1. hexagonal AlCu in P6/mmm: SevenNet-0 (machine-learned potential) (remark: without LO-TO splitting) highest optical phonon frequency at Γ 350 cm^-1
2. orthorhombic InGa2AlAs4 in Pmm2, (001) plane strained biaxially by +1.6%, remaining dimensions unchanged: PET-OMAD-S (machine-learned potential) (remark: without LO-TO splitting) highest optical phonon frequency at Γ 347 cm^-1
3. tetragonal CaIrNiSi2 in I-4m2: vdW-DF2 (remark: without LO-TO splitting) highest optical phonon frequency at Γ 354 cm^-1
4. tetragonal Sr2MnO2Cl2 in I4/mmm, -0.8% strain applied along the [001] axis: DFT (PBEsol) (remark: without LO-TO splitting) highest optical phonon frequency at Γ 508 cm^-1
5. monoclinic TaMo5 in P2/m, -2% strain applied along the [100] axis: DFT (PBEsol) (remark: doubtful: it relaxed to a cell whose proportions differ from the given one's by over 8%; without LO-TO splitting) highest optical phonon frequency at Γ 272 cm^-1
6. SrMgCu in P4/nmm: PET-OMAD-S (machine-learned potential) (remark: without LO-TO splitting) highest optical phonon frequency at Γ 251 cm^-1
7. monoclinic TiZrSnS6 in Cm, biaxially strained by -1.6% in the (001) plane: MACE-MPA-0+D3(BJ) (machine-learned potential) (remark: without LO-TO splitting) highest optical phonon frequency at Γ 344 cm^-1
8. AgBi3S6 in P-1, +1.6% uniaxial strain along [010], other dimensions held: DFT (PBEsol) (remark: without LO-TO splitting) highest optical phonon frequency at Γ 318 cm^-1
9. orthorhombic calcium metagermanate perovskite, +0.5% strain applied along the [001] axis: r2SCAN+D3(BJ) (remark: without LO-TO splitting) highest optical phonon frequency at Γ 805 cm^-1
10. RbBiSeTe in R3m: MACE-MPA-0 (machine-learned potential) (remark: without LO-TO splitting) highest optical phonon frequency at Γ 156 cm^-1
11. RbCdP in P-6m2: PET-OMat-S (machine-learned potential) (remark: without LO-TO splitting) highest optical phonon frequency at Γ 253 cm^-1
12. orthorhombic aluminium monoxide in Imm2: DFT (PBEsol) (remark: without LO-TO splitting) highest optical phonon frequency at Γ 700 cm^-1
13. NaSnN in P63mc: rev-vdW-DF2 (remark: without LO-TO splitting) highest optical phonon frequency at Γ 514 cm^-1
14. cubic Cs2PdH6 in Fm-3m: DFT (PBEsol) (remark: without LO-TO splitting) highest optical phonon frequency at Γ 1946 cm^-1
15. In2BSb3 in I-4m2: PET-OMAD-S (machine-learned potential) (remark: without LO-TO splitting) highest optical phonon frequency at Γ 465 cm^-1
16. HfZr5In3N3 in Cm: DFT (r2SCAN) (remark: without LO-TO splitting) highest optical phonon frequency at Γ 507 cm^-1
17. triclinic ZnAl2SeTe3 in P1: DFT (r2SCAN) (remark: without LO-TO splitting) highest optical phonon frequency at Γ 346 cm^-1
18. trigonal AlSiP in P3m1, biaxially strained by -4.5% in the (0001) plane: DFT (r2SCAN) (remark: without LO-TO splitting) highest optical phonon frequency at Γ 544 cm^-1
19. orthorhombic GeZr3C3Sn in Amm2: DFT (r2SCAN) (remark: without LO-TO splitting) highest optical phonon frequency at Γ 573 cm^-1
20. monoclinic Ba2Ag5LaSe5S in Cm, biaxially strained by -1% in the (010) plane: DFT (r2SCAN) (remark: without LO-TO splitting) highest optical phonon frequency at Γ 231 cm^-1
21. Li2HgI4 in P-42m: PET-OMAD-S (machine-learned potential) (remark: without LO-TO splitting) highest optical phonon frequency at Γ 308 cm^-1
22. rhombohedral Sc2PbZrO6 in R3: DFT (r2SCAN) (remark: without LO-TO splitting) highest optical phonon frequency at Γ 668 cm^-1
23. cubic Zr3P4 in I-43d: hybrid DFT (HSE06) (remark: without LO-TO splitting) highest optical phonon frequency at Γ 340 cm^-1
24. PtGaGe in F-43m: vdW-DF3-opt2 (remark: without LO-TO splitting) highest optical phonon frequency at Γ 159 cm^-1
25. monoclinic InSbS3 in C2/m, biaxially strained by -0.5% in the (100) plane: HSE06+D3(BJ) (remark: without LO-TO splitting) highest optical phonon frequency at Γ 337 cm^-1
26. orthorhombic Ga2Al2As3Bi in Cmm2: DFT (r2SCAN) (remark: without LO-TO splitting) highest optical phonon frequency at Γ 354 cm^-1
27. tetragonal TaNb2C3 in P4/nmm: PET-OMat-S (machine-learned potential) (remark: without LO-TO splitting) highest optical phonon frequency at Γ 588 cm^-1
28. hexagonal V2NSb in P63/mmc: PET-OMAD-S (machine-learned potential) (remark: without LO-TO splitting) highest optical phonon frequency at Γ 574 cm^-1
29. Al2Si2S3O3 in P1: DFT (r2SCAN) (remark: without LO-TO splitting) highest optical phonon frequency at Γ 869 cm^-1
30. RbAlBr6 in P1: hybrid DFT (HSE06) (remark: without LO-TO splitting) highest optical phonon frequency at Γ 408 cm^-1
31. orthorhombic Ba2Au4ZnGaIn2 in C222, biaxially strained by +2% in the (001) plane: DFT (r2SCAN) (remark: without LO-TO splitting) highest optical phonon frequency at Γ 150 cm^-1
32. trigonal Al2BP3 in P3m1, P = 4.5 GPa: DFT (r2SCAN) (remark: without LO-TO splitting) highest optical phonon frequency at Γ 733 cm^-1